DFT results

MACE-MPA-0 (machine-learned potential) run on niobium tungsten sulfide (NbWS₄) [Cm, No. 8] (remark: doubtful: it includes the strain energy of another functional's geometry) finished: formation energy per atom = -0.89 eV/atom
DFT-PBE run on SnSi₅C₆ [P3m1, No. 156] finished: formation energy per atom = 0.00 eV/atom
PET-OMat-S (machine-learned potential) run on ruthenium nickel silicide (RuNiSi₂) [P4/mmm, No. 123] finished: formation energy per atom = -0.43 eV/atom
DFT-PBE run on AlIn3P2As2 [Pm] finished: formation energy per atom = -0.32 eV/atom
DFT (LDA) run on PbPTe3 [R-3] (remark: doubtful: it includes the strain energy of another functional's geometry) finished: formation energy per atom = -0.02 eV/atom
DFT-PBEsol run on ordered PdGe₀.₅Si₀.₅ [Pmn2₁, No. 31] finished: formation energy per atom = -0.56 eV/atom
SevenNet-0 (machine-learned potential) run on aluminum gallium fluoride (Al₂GaF₉) [P-3m1, No. 164] finished: formation energy per atom = -3.19 eV/atom
DFT-PBEsol run on ordered Sr₀.₇₅Ca₀.₂₅Si₂ [C222, No. 21] finished: formation energy per atom = -0.42 eV/atom
PET-OMAD-S (machine-learned potential) run on AlGa₇P₂As₆ [Cm, No. 8] finished: formation energy per atom = -0.34 eV/atom
PBE+D3(BJ) run on zirconium tin selenide (ZrSnSe₄) [C2/m, No. 12], two-dimensional crystal, 1L finished: formation energy per atom = -0.69 eV/atom
DFT-PBEsol run on TiTaGe₂Si₂ [C2, No. 5] finished: formation energy per atom = -0.50 eV/atom
DFT-PBE run on chalcopyrite CuGaS2 [I-42d] finished: formation energy per atom = -0.59 eV/atom
DFT-PBEsol run on barium titanium manganese oxide (Ba₂TiMnO₆) [P4/mmm, No. 123] (remark: not the ground state) finished: formation energy per atom = -2.74 eV/atom
PET-OMat-S (machine-learned potential) run on Mn-Co-Ni compound MnCoNi₆ [P4/mmm, No. 123] finished: formation energy per atom = -0.05 eV/atom
rVV10 run on HfZrSe₂Te₂ [P2/m, No. 10] finished: formation energy per atom = -1.04 eV/atom
DFT-PBEsol run on Zr₃CN [R3c, No. 161] (remark: doubtful: it includes the strain energy of another functional's geometry) finished: formation energy per atom = -1.15 eV/atom
r2SCAN+rVV10 run on scandium gallium aluminum oxide (ScGa₂AlO₆) [R3, No. 146] (remark: doubtful: it includes the strain energy of another functional's geometry) finished: formation energy per atom = -2.88 eV/atom
DFT (LDA) run on Ni₆PSn₂ [P-62m, No. 189] finished: formation energy per atom = -0.27 eV/atom
DFT-PBEsol run on ordered W₀.₅Mo₀.₅O₃ [P4cc, No. 103] finished: formation energy per atom = -2.08 eV/atom
DFT-PBE run on SnGeTeSe, two-dimensional crystal finished: formation energy per atom = -0.19 eV/atom
DFT-PBE run on Pt2SiGe [Pmc21] finished: formation energy per atom = -0.54 eV/atom
PET-MAD-S 1.6 (machine-learned potential) run on NaLiH₄N₂ [Fdd2, No. 43] finished: formation energy per atom = -0.46 eV/atom
MACE-MPA-0+D3(BJ) (machine-learned potential) run on NaLiTaNbO₆ [R3, No. 146] finished: formation energy per atom = -2.76 eV/atom
DFT (r2SCAN) run on SnPb3Ge4 [I-42m] finished: formation energy per atom = 0.18 eV/atom
DFT (r2SCAN) run on Al₃PAs₂ [I-4m2, No. 119] (remark: doubtful: it includes the strain energy of another functional's geometry) finished: formation energy per atom = -0.67 eV/atom
vdW-DF run on Mg4Sb2O [I4/mmm] (remark: doubtful: it includes the strain energy of another functional's geometry) finished: formation energy per atom = -1.03 eV/atom
MACE-MPA-0 (machine-learned potential) run on Ti-Pt-Cu-Al compound TiPtCuAl₃ [Amm2, No. 38] finished: formation energy per atom = -0.56 eV/atom
revPBE+D3 run on K3NaS2O8 [P-3m1] (remark: doubtful: it includes the strain energy of another functional's geometry) finished: formation energy per atom = -1.91 eV/atom
DFT-PBE run on Ti12BCSi4 [P-62m] finished: formation energy per atom = -0.66 eV/atom
DFT (LDA) run on Fe-Cu-Al compound FeCu₄Al₅ [P4/mmm, No. 123] (remark: doubtful: it includes the strain energy of another functional's geometry) finished: formation energy per atom = -0.26 eV/atom
MACE-MPA-0 (machine-learned potential) run on AlGa₇C₂O₈ [P1, No. 1] finished: formation energy per atom = -1.53 eV/atom
SevenNet-l3i5 (machine-learned potential) run on hafnium zirconium tin oxide (Hf₂ZrSnO₈) [I-42m, No. 121] finished: formation energy per atom = -2.96 eV/atom